Calculated properties

At the harmonic transition-state theory on r²SCAN+rVV10//rev-vdW-DF2 level, CH3CH(CH3)CH2CH(CH3)CH3* dissociation to CH3CH(CH3)CH2C(CH3)CH3* + H* at the (10-11) surface of ruthenium (remark: the same calculation in rev-vdW-DF2 missed its lab check on barriers) shows a log10 of the forward rate constant in s⁻¹ (200 °C) of 6.6, a log10 of the forward rate constant in s⁻¹ (300 °C) of 7.7, a log10 of the forward rate constant in s⁻¹ (400 °C) of 8.5, a log10 of the backward rate constant in s⁻¹ (300 °C, per site at unit coverages) of 5.7 and a log10 of the reaction probability per collision from the gas (300 °C) of -0.2.
According to harmonic transition-state theory on RPBE//rev-vdW-DF2, the reaction SiBr* + H* → HBr* + Si* on Si-terminated TiSi(210) (axes b < c < a) (remark: only an estimate, as no saddle converged) has a log10 of the forward rate constant in s⁻¹ (200 °C, per site at unit coverages) of 2.6, a log10 of the forward rate constant in s⁻¹ (300 °C, per site at unit coverages) of 4.6, a log10 of the forward rate constant in s⁻¹ (400 °C, per site at unit coverages) of 6.0 and a log10 of the backward rate constant in s⁻¹ (300 °C, per site at unit coverages) of 11.2.
At the harmonic transition-state theory on RPBE//rev-vdW-DF2 level, RhI3_ad → RhI2_ad + I_ad on RhSi(011) (MnP-type, Si-terminated, axes b < a < c) shows a log10 of the forward rate constant in s⁻¹ (200 °C) of 9.7, a log10 of the forward rate constant in s⁻¹ (300 °C) of 10.2, a log10 of the forward rate constant in s⁻¹ (400 °C) of 10.5, a log10 of the backward rate constant in s⁻¹ (300 °C, per site at unit coverages) of 8.5 and a log10 of the reaction probability per collision from the gas (300 °C) of 0.0.
At the harmonic transition-state theory on optB88-vdW//rev-vdW-DF2 level, the reaction CH3C(CH2)(CH3)N* → CH3C(CH3)N* + CH2* on Mo(321) (remark: the same calculation in rev-vdW-DF2 missed its lab check on barriers) shows a log10 of the forward rate constant in s⁻¹ (200 °C) of 4.4, a log10 of the forward rate constant in s⁻¹ (300 °C) of 6.0, a log10 of the forward rate constant in s⁻¹ (400 °C) of 7.2 and a log10 of the backward rate constant in s⁻¹ (300 °C, per site at unit coverages) of 6.1.
According to harmonic transition-state theory on RPBE//rev-vdW-DF2, Si2Cl6* → 2 SiCl3* on Si-terminated CoSi2(111) (remark: only an estimate, as no saddle converged; the reactant is unbound in this method, so this means little) has a log10 of the forward rate constant in s⁻¹ (200 °C) of -8.9, a log10 of the forward rate constant in s⁻¹ (300 °C) of -5.1 and a log10 of the forward rate constant in s⁻¹ (400 °C) of -2.4.
According to harmonic transition-state theory on rev-vdW-DF2, the reaction cyclo[CCCH2CH2CCCH2CH]* + O* → cyclo[CCCH2CHCCCHCH2]* + OH* on Ir(211) (remark: this method missed its lab check on barriers) has a log10 of the forward rate constant in s⁻¹ (200 °C, per site at unit coverages) of -3.1, a log10 of the forward rate constant in s⁻¹ (300 °C, per site at unit coverages) of -0.2, a log10 of the forward rate constant in s⁻¹ (400 °C, per site at unit coverages) of 1.8 and a log10 of the backward rate constant in s⁻¹ (300 °C, per site at unit coverages) of 0.1.
At the harmonic transition-state theory on r²SCAN+rVV10//rev-vdW-DF2 level, the reaction SiH2Cl2* → SiH2Cl* + Cl* on Si-terminated C54-TiSi2(111) precovered with 8.8 Br per nm² (1.36 nm² cell) (remark: the same calculation in rev-vdW-DF2 missed its lab check on clean surfaces' barriers; the surface itself rearranges; the layer rearranges into a lower form than its reference; the layer has a lower arrangement that the search missed; counts from the reactant's rearranged layer; the top may be too high, as its layer is in a higher form than the reactant's; the search may have missed a lower arrangement of the layer; may include a further rebuilding of the surface; the layer is metastable; only an estimate, as no saddle converged) shows a log10 of the forward rate constant in s⁻¹ (200 °C) of -23.3, a log10 of the forward rate constant in s⁻¹ (300 °C) of -17.2 and a log10 of the forward rate constant in s⁻¹ (400 °C) of -13.0.
At the harmonic transition-state theory on RPBE//rev-vdW-DF2 level, the elementary step Rh(CH2CHCH2)3* + H* ⟶ Rh(CH2CHCH2)2* + CH3CHCH2* on H-precovered Rh(111) at 5.1 H per nm² (in-plane cell area 1.57 nm²) (remark: a lower path, on which other bonds change too, may exist; only an estimate, as no saddle converged; may be too fast, as any rise to the separated fragments isn't counted) shows a log10 of the forward rate constant in s⁻¹ (200 °C, per site at unit coverages) of 8.5, a log10 of the forward rate constant in s⁻¹ (300 °C, per site at unit coverages) of 9.2 and a log10 of the forward rate constant in s⁻¹ (400 °C, per site at unit coverages) of 9.8.
According to harmonic transition-state theory on optB88-vdW//rev-vdW-DF2, the reaction Al(N(CH3)2)2(dmap)* → Al(N(CH3)2)2* + dmap* on Al/Ni-terminated NiAl(110) (dmap: 1-dimethylamino-2-propoxide) (remark: the same calculation in rev-vdW-DF2 missed its lab check on barriers) has a log10 of the forward rate constant in s⁻¹ (200 °C) of 1.2, a log10 of the forward rate constant in s⁻¹ (300 °C) of 3.5, a log10 of the forward rate constant in s⁻¹ (400 °C) of 5.0, a log10 of the backward rate constant in s⁻¹ (300 °C, per site at unit coverages) of 7.0 and a log10 of the reaction probability per collision from the gas (300 °C) of 0.0.
According to harmonic transition-state theory on RPBE//rev-vdW-DF2, MoO(NH2)Cl4* → MoOCl4* + NH2* on the Mo/N-terminated β-Mo2N(001) surface (remark: the barrier may be too low, as DFT didn't follow the whole path) has a log10 of the forward rate constant in s⁻¹ (200 °C) of 7.2, a log10 of the forward rate constant in s⁻¹ (300 °C) of 8.1, a log10 of the forward rate constant in s⁻¹ (400 °C) of 8.8 and a log10 of the backward rate constant in s⁻¹ (300 °C, per site at unit coverages) of -12.0.
According to harmonic transition-state theory on optB88-vdW//rev-vdW-DF2, the reaction AlH(EtCp)* → Al(EtCp)* + H* on Al-terminated RuAl(100) (remark: the same calculation in rev-vdW-DF2 missed its lab check on barriers) has a log10 of the forward rate constant in s⁻¹ (200 °C) of 7.1, a log10 of the forward rate constant in s⁻¹ (300 °C) of 8.2, a log10 of the forward rate constant in s⁻¹ (400 °C) of 9.1 and a log10 of the backward rate constant in s⁻¹ (300 °C, per site at unit coverages) of 13.1.
According to harmonic transition-state theory on optB88-vdW//rev-vdW-DF2, BHOC(CH3)(CHC(CH3)(O))(ads) → BOC(CH3)(CHC(CH3)(O))(ads) + H(ads) on Co(0001) (remark: the same calculation in rev-vdW-DF2 missed its lab check on barriers) has a log10 of the forward rate constant in s⁻¹ (200 °C) of 10.7, a log10 of the forward rate constant in s⁻¹ (300 °C) of 11.2, a log10 of the forward rate constant in s⁻¹ (400 °C) of 11.6 and a log10 of the backward rate constant in s⁻¹ (300 °C, per site at unit coverages) of 11.1.
According to harmonic transition-state theory on optB88-vdW//rev-vdW-DF2, the dissociation of adsorbed SiHCl3 into adsorbed SiHCl2 and Cl on the Ni/Si-terminated NiSi(111) surface (remark: the same calculation in rev-vdW-DF2 missed its lab check on barriers; a lower path, on which other bonds change too, may exist) has a log10 of the forward rate constant in s⁻¹ (200 °C) of 4.9, a log10 of the forward rate constant in s⁻¹ (300 °C) of 6.2, a log10 of the forward rate constant in s⁻¹ (400 °C) of 7.1, a log10 of the backward rate constant in s⁻¹ (300 °C, per site at unit coverages) of -5.6 and a log10 of the reaction probability per collision from the gas (300 °C) of -5.7.
At the harmonic transition-state theory on optB88-vdW//rev-vdW-DF2 level, the reaction AlClF* → AlF* + Cl* on Al/Rh-terminated RhAl(110) (remark: the same calculation in rev-vdW-DF2 missed its lab check on barriers) shows a log10 of the forward rate constant in s⁻¹ (200 °C) of 9.7, a log10 of the forward rate constant in s⁻¹ (300 °C) of 10.3, a log10 of the forward rate constant in s⁻¹ (400 °C) of 10.7 and a log10 of the backward rate constant in s⁻¹ (300 °C, per site at unit coverages) of 11.1.
According to harmonic transition-state theory on RPBE//rev-vdW-DF2, the reaction Pt(cyclo[CH2CH2CHCHCH2CHCHCH])* → Pt* + cyclo[CH2CH2CHCHCH2CHCHCH]* on Si-terminated PtSi(011) (axes b < a < c) (remark: a much lower path may exist; no saddle, and the path may rise further) has a log10 of the forward rate constant in s⁻¹ (200 °C) of 3.1, a log10 of the forward rate constant in s⁻¹ (300 °C) of 5.0 and a log10 of the forward rate constant in s⁻¹ (400 °C) of 6.3.
According to harmonic transition-state theory on rev-vdW-DF2, the reaction hfac* → CF3C(O)CC(CF3)O* + H* on Al-terminated θ-CuAl2(001) (hfac: hexafluoroacetylacetonate) (remark: this method missed its lab check on barriers; the surface itself rearranges; the saddle has no imaginary mode on a rigid slab; a much lower path may exist) has a log10 of the forward rate constant in s⁻¹ (200 °C) of -8.1, a log10 of the forward rate constant in s⁻¹ (300 °C) of -4.3 and a log10 of the forward rate constant in s⁻¹ (400 °C) of -1.7.